Relaxed structures from a DFT study of interstitial H near the interface of orthorhombic HfO2(100) on amorphous SiO2

They can include metastable forms and reference structures, such as a clean host or a free molecule. Learned potentials proposed many of the starting structures, and made any amorphous part.

A periodic cell (HHf50O174Si37, charge -2, net moment 1 μB), relaxed in r2SCAN:
262
Lattice="11.2608 0 0 0.0512 11.2991 0 0 0 25.829" pbc="T T T"
O 9.653 7.982 0.025
O 6.699 1.059 0.143
O 11.172 10.192 0.072
O 2.888 6.011 0.153
O 4.975 7.596 0.193
O 7.253 8.861 0.218
O 9.271 1.892 0.299
O 0.359 6.791 0.324
O 4.841 4.129 0.405
O 2.452 10.917 0.404
Hf 9.087 4.122 0.935
Hf 2.382 1.833 0.966
Hf 1.107 4.984 0.986
Hf 3.565 9.309 1.129
Hf 5.857 2.78 1.346
Hf 4.624 5.862 1.303
Hf 11.223 8.572 1.27
Hf 6.792 10.67 1.283
Hf 8.174 7.38 1.38
Hf 10.395 0.581 1.477
O 4.209 1.578 1.785
O 10.881 3.704 1.828
O 6.579 6.13 1.826
O 8.722 10.714 1.767
O 1.859 8.438 1.882
O 7.662 3.328 2.385
O 2.017 3.375 2.435
O 5.288 10.066 2.419
O 0.943 1.064 2.451
O 8.88 5.568 2.539
O 3.176 5.553 2.635
O 4.189 7.855 2.623
O 9.819 7.896 2.573
O 6.451 1.029 2.724
O 10.923 10.184 2.728
O 0.704 6.117 2.901
O 7.394 8.622 2.911
O 5.283 3.997 3.004
O 3.005 10.654 3.04
O 9.775 1.675 3.092
Hf 4.596 0.494 3.617
Hf 0.269 2.832 3.606
Hf 7.057 5.079 3.611
Hf 2.428 7.308 3.608
Hf 9.087 9.579 3.849
Hf 7.931 1.859 4
Hf 3.435 4.064 4.026
Hf 10.284 6.258 4.01
Hf 1.227 10.801 3.985
Hf 5.628 8.504 4.075
O 3.488 1.963 4.447
O 5.767 6.449 4.405
O 10.296 4.207 4.507
O 1.171 8.726 4.46
O 8.136 11.203 4.516
O 0.501 1.266 5.006
O 7.271 3.575 5.038
O 9.635 7.98 5.045
O 2.762 5.79 5.096
O 3.703 8.09 5.122
O 5.107 10.293 5.057
O 1.672 3.525 5.207
O 8.414 5.816 5.164
O 6.132 1.323 5.286
O 10.638 10.316 5.303
O 7.435 9.03 5.424
O 4.664 4.259 5.71
O 0.218 6.465 5.708
O 2.479 11.028 5.7
O 9.133 2.052 5.761
H 5.673 8.034 6.055
Hf 4.6 6.417 6.244
Hf 2.306 1.773 6.253
Hf 9.08 4.091 6.286
Hf 0.079 8.575 6.259
Hf 6.868 10.932 6.264
Hf 10.318 0.646 6.608
Hf 5.82 2.894 6.65
Hf 1.405 5.106 6.644
Hf 8.046 7.407 6.574
Hf 3.674 9.625 6.6
O 6.438 6.106 7.11
O 1.913 8.543 7.127
O 4.112 1.718 7.168
O 10.915 3.952 7.154
O 8.65 10.856 7.205
O 0.852 1.115 7.566
O 9.831 7.948 7.612
O 5.447 10.197 7.63
O 7.595 3.438 7.681
O 3.175 5.655 7.67
O 8.807 5.658 7.793
O 10.999 10.169 7.821
O 6.513 1.173 7.927
O 1.999 3.372 7.914
O 4.23 7.956 7.865
O 0.77 6.277 8.301
O 7.47 8.533 8.27
O 9.765 1.761 8.422
O 5.234 3.893 8.441
O 3.096 10.765 8.351
Hf 4.758 0.636 8.928
Hf 0.193 2.886 8.92
Hf 6.971 5.149 8.902
Hf 2.486 7.396 8.855
Hf 9.195 9.724 8.855
Hf 1.241 10.791 9.111
Hf 10.19 6.426 9.158
Hf 3.425 4.017 9.333
Hf 5.676 8.649 9.28
Hf 7.908 1.991 9.355
O 5.669 6.552 9.668
O 1.223 8.743 9.652
O 10.482 4.427 9.874
O 3.524 1.923 9.954
O 8.267 11.22 9.979
O 0.65 1.223 10.071
O 2.689 5.811 10.221
O 9.552 8.162 10.211
O 5.12 10.411 10.238
O 8.386 5.965 10.332
O 10.683 10.355 10.329
O 7.085 3.726 10.515
O 3.858 8.155 10.532
O 6.145 1.421 10.597
O 1.636 3.499 10.621
O 6.975 8.908 10.929
O 11.286 6.62 10.998
O 4.551 4.272 11.083
O 2.262 10.811 11.097
O 9.093 2.194 11.152
Hf 8.983 4.218 11.379
Hf 4.43 6.356 11.414
Hf 0.142 8.67 11.415
Hf 2.172 1.559 11.474
Hf 9.918 0.399 11.639
Hf 6.716 10.923 11.626
Hf 1.169 5.237 11.784
Hf 8.219 7.521 11.807
Hf 5.87 3.04 12.11
O 6.351 6.326 12.129
O 1.81 8.259 12.325
Hf 3.359 9.477 12.254
O 10.786 3.971 12.487
O 0.267 1.469 12.576
O 8.431 11.021 12.591
O 2.949 5.796 12.781
O 3.483 1.021 12.926
O 8.743 5.785 12.921
O 9.872 8.169 12.865
O 10.961 10.313 12.913
O 6.1 1.249 13.117
O 5.172 10.345 13.056
O 1.874 3.259 13.243
O 4.595 7.696 13.156
O 7.435 3.761 13.251
Si 0.259 2.859 13.371
Si 6.087 7.194 13.538
O 7.272 8.244 13.51
O 4.521 3.432 13.62
Si 4.789 0.505 13.744
O 0.741 5.852 13.724
Si 10.307 9.278 13.984
Si 7.812 5.127 14.092
O 2.748 9.873 14.16
Si 2.222 6.119 14.259
Si 3.122 3.511 14.363
O 6.488 5.991 14.599
O 10.992 2.681 14.848
O 0.312 8.75 14.829
O 2.814 4.887 15.145
O 2.515 7.425 15.147
Si 1.901 8.927 15.131
O 9.18 9.616 15.105
O 4.746 0.681 15.38
O 8.718 4.983 15.434
O 2.815 2.35 15.468
O 0.398 0.303 15.962
Si 11.035 1.769 16.17
Si 4.074 1.832 16.329
O 9.509 7.361 16.419
O 5.012 3.167 16.51
O 9.485 1.557 16.593
Si 9.21 8.95 16.59
Si 9.399 5.772 16.672
O 1.837 9.516 16.674
O 10.794 5.026 17.042
Si 0.605 10.457 17.121
O 0.55 2.63 17.302
O 7.465 3.098 17.26
O 7.783 9.149 17.398
O 10.445 9.674 17.379
Si 6.005 3.599 17.703
Si 8.652 2.184 17.82
O 3.667 1.397 17.851
Si 11.048 3.814 18.098
O 6.06 5.174 18.113
O 8.601 5.575 18.054
O 0.944 11.279 18.485
O 7.989 0.981 18.662
O 9.685 3.11 18.673
Si 7.071 8.909 18.86
O 5.547 2.77 19.015
Si 7.315 5.809 18.961
O 5.456 9.06 19.142
Si 4.245 1.861 19.31
O 0.666 4.316 19.332
O 7.301 7.377 19.274
O 1.283 6.892 19.665
Si 8.415 0.1 19.942
O 7.79 9.938 19.882
Si 0.335 10.932 19.941
O 10.048 11.287 19.984
O 4.718 0.555 20.112
O 0.515 9.346 20.064
O 3.286 2.665 20.363
O 7.457 5.049 20.374
Si 1.166 5.43 20.358
O 3.073 8.745 20.368
Si 1.545 8.229 20.548
Si 4.684 8.789 20.568
O 2.637 5.099 20.904
O 0.974 0.441 21.138
O 5.079 4.351 21.191
O 7.974 0.886 21.256
O 5.178 7.431 21.301
Si 3.565 3.9 21.418
O 0.187 5.526 21.648
Si 4.684 0.188 21.695
Si 6.584 4.62 21.664
O 5.075 9.919 21.665
O 1.093 7.935 22.077
O 7.234 3.268 22.237
O 3.252 0.424 22.337
Si 7.235 1.673 22.422
O 5.733 1.087 22.529
Si 1.683 0.657 22.564
O 6.513 5.788 22.785
Si 0.469 6.622 22.823
Si 5.459 7.025 22.855
O 3.371 3.662 23.01
O 1.391 2.141 23.137
O 4.085 6.661 23.599
O 10.369 6.786 23.664
O 6.149 8.239 23.695
O 1.233 10.878 23.672
O 8.085 1.397 23.769
O 1.632 6.206 23.838
Si 2.51 2.846 24.133
Si 2.844 6.956 24.646
O 3.308 1.722 24.944
O 2.702 8.485 25.126
Si 5.863 8.672 25.217
Si 7.9 1.906 25.273
Si 10.165 6.447 25.26
Si 1.141 11.049 25.269
O 1.875 3.575 25.484
O 10.661 4.802 25.498
O 7.41 3.411 25.596
O 5.176 10.084 25.621
O 0.571 1.217 25.765
O 8.608 5.888 25.762

A periodic cell (HHf50O174Si37, charge +1), relaxed in r2SCAN:
262
Lattice="11.2608 0 0 0.0512 11.2991 0 0 0 25.829" pbc="T T T"
O 9.639 7.991 -0.001
O 11.157 10.242 0.03
O 6.703 1.09 0.122
O 2.859 6.023 0.172
O 4.916 7.662 0.224
O 9.268 1.901 0.295
O 0.323 6.76 0.327
O 7.224 8.844 0.29
O 4.846 4.135 0.421
O 2.447 10.924 0.388
Hf 2.418 1.847 0.928
Hf 9.078 4.115 0.93
Hf 1.08 4.945 0.912
Hf 3.544 9.3 1.083
Hf 11.262 8.585 1.166
Hf 6.806 10.708 1.238
Hf 5.885 2.788 1.337
Hf 4.62 5.879 1.261
Hf 10.435 0.614 1.425
Hf 8.206 7.385 1.401
O 4.235 1.582 1.778
O 10.87 3.682 1.828
O 8.755 10.691 1.755
O 6.555 6.178 1.86
O 1.859 8.416 1.897
O 0.965 1.09 2.446
O 7.685 3.32 2.402
O 2.036 3.409 2.415
O 5.355 10.06 2.418
O 9.916 7.901 2.538
O 8.869 5.584 2.561
O 6.482 1.025 2.707
O 3.279 5.585 2.684
O 4.174 7.909 2.665
O 11.01 10.193 2.668
O 0.76 6.089 2.938
O 5.311 3.961 3.043
O 7.505 8.584 3.05
O 3.038 10.664 3.03
O 9.778 1.612 3.114
Hf 4.611 0.519 3.592
Hf 0.288 2.834 3.59
Hf 7.031 5.087 3.612
Hf 2.439 7.302 3.606
Hf 9.249 9.663 3.696
Hf 7.931 1.821 3.986
Hf 3.43 4.057 4.006
Hf 10.307 6.255 3.969
Hf 5.65 8.561 3.976
Hf 1.277 10.832 3.969
O 3.477 1.953 4.45
O 10.315 4.195 4.503
O 5.84 6.507 4.493
O 1.252 8.741 4.501
O 8.054 11.052 4.524
O 0.511 1.279 5.016
O 7.285 3.56 5.043
O 9.546 8.049 5.012
O 5.075 10.327 5.044
O 2.739 5.812 5.118
O 1.679 3.535 5.206
O 8.467 5.765 5.167
O 10.666 10.327 5.249
O 6.132 1.336 5.271
O 3.946 8.056 5.259
O 4.653 4.256 5.72
O 0.159 6.495 5.725
O 2.463 11.034 5.725
O 9.11 1.995 5.76
O 6.94 8.791 5.803
Hf 0.081 8.588 6.243
Hf 6.823 10.942 6.25
Hf 2.304 1.791 6.261
Hf 9.088 4.034 6.271
Hf 4.558 6.325 6.275
Hf 8.162 7.288 6.478
Hf 10.337 0.623 6.592
Hf 5.841 2.895 6.648
Hf 1.364 5.105 6.637
Hf 3.657 9.646 6.616
O 10.906 3.931 7.15
O 6.41 6.189 7.096
O 1.916 8.522 7.119
O 4.121 1.726 7.182
O 8.627 10.77 7.171
H 6.972 8.885 7.532
O 0.843 1.126 7.581
O 9.821 7.95 7.61
O 7.615 3.434 7.705
O 3.141 5.64 7.682
O 5.44 10.196 7.693
O 8.761 5.663 7.796
O 11.013 10.175 7.8
O 6.512 1.166 7.92
O 1.991 3.373 7.911
O 4.256 7.947 7.862
O 0.748 6.241 8.327
O 7.416 8.52 8.333
O 9.745 1.723 8.418
O 5.233 3.94 8.422
O 3.094 10.766 8.379
Hf 4.738 0.663 8.947
Hf 0.188 2.877 8.93
Hf 6.905 5.212 8.893
Hf 2.468 7.392 8.851
Hf 9.249 9.75 8.868
Hf 1.241 10.794 9.136
Hf 10.159 6.412 9.164
Hf 7.908 1.928 9.328
Hf 3.403 4.031 9.338
Hf 5.531 8.698 9.409
O 1.187 8.727 9.634
O 5.649 6.579 9.69
O 10.267 4.34 9.802
O 8.223 11.208 9.937
O 3.511 1.952 9.977
O 0.635 1.228 10.086
O 2.7 5.82 10.241
O 9.518 8.163 10.188
O 10.668 10.362 10.33
O 5.041 10.473 10.321
O 7.264 3.709 10.385
O 8.363 5.966 10.359
O 3.83 8.173 10.538
O 6.16 1.453 10.576
O 1.586 3.536 10.598
O 6.927 8.922 10.94
O 4.618 4.291 11.046
O 11.239 6.56 11.001
O 9.102 2.203 11.132
O 2.207 10.807 11.107
Hf 4.419 6.368 11.448
Hf 0.135 8.651 11.427
Hf 2.16 1.552 11.499
Hf 8.998 4.27 11.466
Hf 9.946 0.417 11.666
Hf 6.701 10.938 11.662
Hf 1.206 5.261 11.833
Hf 8.193 7.541 11.824
Hf 5.888 3.049 12.087
O 6.343 6.334 12.142
O 1.817 8.231 12.287
Hf 3.332 9.525 12.33
O 10.804 3.978 12.483
O 0.274 1.477 12.591
O 8.433 11.043 12.57
O 2.983 5.785 12.816
O 9.859 8.168 12.847
O 3.46 0.92 12.924
O 8.752 5.793 12.948
O 10.961 10.291 12.91
O 6.071 1.261 13.084
O 5.203 10.33 13.101
O 1.894 3.255 13.225
O 7.452 3.79 13.197
O 4.589 7.718 13.154
Si 0.275 2.869 13.392
O 7.267 8.246 13.517
O 4.519 3.384 13.555
Si 6.074 7.204 13.56
Si 4.792 0.495 13.77
O 0.777 5.829 13.757
Si 10.305 9.258 13.998
Si 7.804 5.137 14.124
O 2.709 9.847 14.19
Si 2.255 6.096 14.312
Si 3.147 3.48 14.365
O 6.467 5.986 14.601
O 0.312 8.687 14.803
O 11.004 2.693 14.853
O 9.172 9.6 15.097
O 2.866 4.853 15.156
O 2.537 7.409 15.179
Si 1.877 8.893 15.181
O 4.769 0.68 15.389
O 2.833 2.309 15.441
O 8.702 4.968 15.447
O 0.382 0.288 15.946
Si 11.03 1.759 16.175
Si 4.08 1.822 16.351
O 9.484 7.349 16.401
O 5 3.168 16.506
O 9.473 1.562 16.559
Si 9.176 8.936 16.596
Si 9.394 5.764 16.695
O 1.794 9.495 16.698
O 10.792 5.013 17.029
Si 0.567 10.458 17.131
O 7.455 3.088 17.238
O 0.555 2.62 17.293
O 7.75 9.137 17.388
O 10.413 9.667 17.371
Si 6.004 3.596 17.705
Si 8.643 2.174 17.8
O 3.665 1.38 17.858
Si 11.044 3.801 18.094
O 6.066 5.167 18.12
O 8.604 5.567 18.073
O 0.899 11.293 18.478
O 7.996 0.955 18.625
O 9.679 3.094 18.654
Si 7.048 8.904 18.862
O 5.55 2.756 19.007
Si 7.314 5.807 18.978
O 5.434 9.047 19.149
Si 4.251 1.85 19.318
O 0.662 4.303 19.325
O 7.293 7.376 19.276
O 1.251 6.888 19.664
Si 8.398 0.097 19.927
O 7.767 9.939 19.875
Si 0.314 10.933 19.942
O 10.029 11.275 20.018
O 4.732 0.551 20.125
O 0.513 9.352 20.067
Si 1.148 5.422 20.349
O 3.286 2.663 20.358
O 7.464 5.059 20.398
O 3.058 8.727 20.38
Si 1.528 8.222 20.547
Si 4.666 8.778 20.575
O 2.619 5.103 20.906
O 0.984 0.461 21.109
O 7.942 0.918 21.216
O 5.073 4.377 21.156
O 5.164 7.425 21.321
Si 3.567 3.912 21.39
O 0.17 5.504 21.644
Si 4.692 0.176 21.703
Si 6.57 4.627 21.668
O 5.057 9.903 21.681
O 1.078 7.92 22.081
O 3.261 0.44 22.343
O 7.194 3.272 22.264
Si 7.224 1.676 22.405
Si 1.691 0.67 22.526
O 5.741 1.056 22.561
O 6.477 5.772 22.817
Si 0.443 6.606 22.803
Si 5.444 7.022 22.866
O 3.398 3.675 22.994
O 1.402 2.147 23.128
O 4.066 6.699 23.64
O 1.236 10.892 23.642
O 8.105 1.409 23.747
O 10.342 6.768 23.653
O 6.161 8.217 23.729
O 1.591 6.193 23.855
Si 2.534 2.851 24.09
Si 2.797 6.956 24.641
O 3.332 1.742 24.938
Si 7.909 1.927 25.235
Si 10.134 6.439 25.236
O 2.616 8.482 25.156
Si 5.861 8.684 25.226
Si 1.149 11.076 25.224
O 1.887 3.579 25.453
O 10.628 4.778 25.479
O 7.417 3.427 25.6
O 5.192 10.112 25.616
O 0.595 1.246 25.754
O 8.595 5.895 25.798

A periodic cell (HHf50O174Si37, charge +1), relaxed in r2SCAN:
262
Lattice="11.2608 0 0 0.0512 11.2991 0 0 0 25.829" pbc="T T T"
O 11.132 10.251 0.02
O 6.687 1.092 0.134
O 2.845 6.034 0.164
O 4.917 7.653 0.191
O 9.249 1.924 0.305
O 0.305 6.773 0.324
O 7.215 8.854 0.268
O 4.83 4.145 0.433
O 2.424 10.929 0.375
Hf 2.395 1.85 0.929
Hf 9.053 4.124 0.948
Hf 1.06 4.958 0.918
Hf 3.528 9.298 1.039
Hf 11.221 8.597 1.163
Hf 6.791 10.703 1.239
Hf 5.864 2.796 1.35
Hf 4.597 5.895 1.265
Hf 10.412 0.63 1.425
Hf 8.176 7.393 1.401
O 8.741 10.71 1.746
O 4.21 1.596 1.783
O 10.846 3.699 1.84
O 6.53 6.194 1.881
O 1.828 8.436 1.865
O 0.935 1.104 2.449
O 7.659 3.332 2.424
O 2.003 3.405 2.423
O 5.312 10.065 2.393
O 9.878 7.915 2.546
O 8.837 5.599 2.584
O 4.144 7.892 2.605
O 6.458 1.023 2.719
O 3.228 5.577 2.666
O 10.987 10.204 2.659
O 0.706 6.113 2.938
O 7.47 8.629 3.003
O 3.008 10.674 3.026
O 9.753 1.624 3.12
O 5.285 3.967 3.052
Hf 4.585 0.513 3.589
Hf 0.248 2.847 3.602
Hf 7.01 5.098 3.635
Hf 2.39 7.324 3.552
Hf 9.232 9.679 3.692
Hf 5.619 8.57 3.939
Hf 7.905 1.818 4.013
Hf 3.4 4.039 3.983
Hf 10.26 6.286 3.999
Hf 1.25 10.848 3.964
O 3.461 1.952 4.454
O 10.276 4.229 4.519
O 5.762 6.497 4.487
O 1.212 8.743 4.478
O 8.053 11.06 4.525
O 0.495 1.293 5.019
O 9.521 8.092 5.044
O 5.04 10.319 5.022
O 7.254 3.568 5.063
O 2.682 5.811 5.085
O 1.653 3.538 5.211
O 8.389 5.825 5.223
O 3.858 8.082 5.178
O 10.662 10.347 5.241
O 6.138 1.299 5.309
O 4.626 4.253 5.711
O 0.135 6.506 5.736
O 6.902 8.786 5.684
O 2.433 11.037 5.723
O 9.109 2.026 5.766
Hf 4.407 6.333 6.143
Hf 0.085 8.611 6.243
Hf 2.282 1.796 6.262
Hf 9.054 4.076 6.274
Hf 6.822 10.857 6.266
Hf 10.319 0.63 6.594
Hf 8.141 7.447 6.562
Hf 3.639 9.656 6.6
Hf 5.818 2.872 6.652
Hf 1.318 5.105 6.651
O 6.308 6.25 7.137
O 1.927 8.503 7.109
O 4.1 1.732 7.184
O 10.87 3.958 7.176
O 8.638 10.772 7.153
O 0.829 1.131 7.589
O 9.879 7.93 7.624
O 7.609 3.429 7.716
O 3.127 5.636 7.654
O 5.399 10.213 7.665
O 8.694 5.686 7.83
O 4.3 7.923 7.79
O 11.002 10.17 7.796
O 6.499 1.16 7.947
O 1.972 3.374 7.914
H 5.889 6.733 7.891
O 0.763 6.231 8.35
O 7.49 8.514 8.315
O 9.74 1.713 8.428
O 5.247 3.923 8.43
O 3.071 10.763 8.369
Hf 2.51 7.398 8.843
Hf 4.727 0.65 8.947
Hf 0.185 2.861 8.943
Hf 9.191 9.693 8.859
Hf 6.989 5.091 8.991
Hf 1.218 10.784 9.134
Hf 10.171 6.384 9.171
Hf 7.917 1.871 9.34
Hf 3.415 4.011 9.326
Hf 5.678 8.733 9.308
O 5.727 6.573 9.6
O 1.214 8.722 9.627
O 10.264 4.312 9.815
O 8.198 11.182 9.918
O 3.512 1.95 9.97
O 0.618 1.213 10.111
O 2.735 5.808 10.221
O 9.561 8.121 10.206
O 10.661 10.33 10.336
O 5.102 10.453 10.281
O 7.299 3.66 10.42
O 8.396 5.919 10.408
O 3.892 8.155 10.461
O 6.158 1.443 10.612
O 1.6 3.526 10.606
O 6.968 8.917 10.946
O 4.663 4.29 11.025
O 11.267 6.528 11.003
O 2.245 10.808 11.099
O 9.13 2.171 11.157
Hf 4.454 6.375 11.398
Hf 0.15 8.622 11.415
Hf 2.179 1.542 11.503
Hf 9.041 4.234 11.516
Hf 10.004 0.398 11.682
Hf 6.725 10.927 11.669
Hf 1.254 5.254 11.835
Hf 8.224 7.528 11.828
Hf 5.895 3.025 12.115
O 6.37 6.338 12.109
O 1.857 8.192 12.244
Hf 3.366 9.484 12.275
O 10.842 3.972 12.506
O 0.317 1.467 12.624
O 8.471 11.017 12.553
O 3.046 5.781 12.799
O 3.502 0.982 12.917
O 9.89 8.149 12.856
O 11.007 10.267 12.915
O 8.77 5.781 12.976
O 6.111 1.246 13.126
O 4.616 7.727 13.102
O 5.199 10.335 13.077
O 1.921 3.271 13.241
O 7.469 3.777 13.206
Si 0.312 2.864 13.419
Si 6.089 7.2 13.532
O 7.287 8.236 13.519
O 4.551 3.399 13.573
O 0.835 5.842 13.75
Si 4.805 0.491 13.771
Si 10.346 9.236 14.002
Si 7.804 5.13 14.135
O 2.728 9.851 14.13
Si 2.318 6.108 14.294
Si 3.176 3.49 14.378
O 6.453 5.976 14.574
O 0.356 8.663 14.799
O 11.015 2.688 14.872
O 2.609 7.428 15.148
Si 1.924 8.901 15.148
O 9.216 9.586 15.102
O 2.912 4.872 15.158
O 4.759 0.662 15.392
O 2.844 2.32 15.448
O 8.679 4.964 15.472
O 0.398 0.282 15.95
Si 11.037 1.746 16.19
Si 4.087 1.815 16.354
O 9.503 7.335 16.406
O 5.017 3.156 16.502
O 9.481 1.541 16.579
Si 9.215 8.926 16.603
Si 9.399 5.753 16.706
O 1.853 9.509 16.663
O 10.793 4.988 17.024
Si 0.613 10.444 17.123
O 7.465 3.084 17.242
O 0.56 2.602 17.314
O 7.792 9.142 17.4
O 10.468 9.638 17.369
Si 6.013 3.594 17.704
Si 8.645 2.165 17.812
O 3.667 1.384 17.861
Si 11.045 3.788 18.102
O 6.082 5.168 18.108
O 8.625 5.566 18.095
O 0.958 11.259 18.478
O 7.972 0.964 18.645
O 9.681 3.084 18.666
Si 7.069 8.908 18.866
O 5.546 2.767 19.01
Si 7.321 5.806 18.98
O 5.452 9.057 19.144
Si 4.248 1.859 19.321
O 0.662 4.303 19.328
O 7.298 7.376 19.275
O 1.24 6.892 19.665
Si 8.412 0.099 19.932
O 7.786 9.937 19.888
Si 0.331 10.936 19.933
O 10.047 11.297 19.954
O 4.729 0.559 20.126
O 0.504 9.357 20.103
O 3.28 2.67 20.359
O 7.458 5.056 20.398
Si 1.139 5.426 20.351
O 3.059 8.722 20.36
Si 1.528 8.221 20.552
Si 4.667 8.779 20.56
O 2.608 5.109 20.914
O 0.981 0.48 21.103
O 7.987 0.902 21.244
O 5.065 4.379 21.158
O 5.166 7.423 21.303
Si 3.559 3.917 21.394
O 0.154 5.505 21.641
Si 4.686 0.176 21.702
Si 6.563 4.622 21.666
O 5.041 9.901 21.675
O 1.092 7.908 22.089
O 3.258 0.449 22.347
O 7.188 3.263 22.252
Si 7.231 1.668 22.408
Si 1.686 0.683 22.523
O 5.751 1.041 22.553
O 6.472 5.769 22.813
Si 0.434 6.6 22.806
Si 5.438 7.02 22.85
O 3.392 3.682 23
O 1.395 2.158 23.128
O 4.054 6.695 23.613
O 1.219 10.905 23.634
O 10.332 6.769 23.655
O 6.154 8.22 23.705
O 8.095 1.419 23.764
O 1.579 6.176 23.856
Si 2.522 2.863 24.096
Si 2.791 6.95 24.623
O 3.317 1.752 24.943
O 2.618 8.482 25.125
Si 7.888 1.937 25.248
Si 10.116 6.441 25.239
Si 5.855 8.687 25.202
Si 1.123 11.087 25.217
O 1.871 3.587 25.461
O 10.608 4.784 25.49
O 7.39 3.435 25.616
O 5.178 10.111 25.594
O 0.572 1.256 25.751
O 8.575 5.896 25.806
O 9.614 7.992 25.826
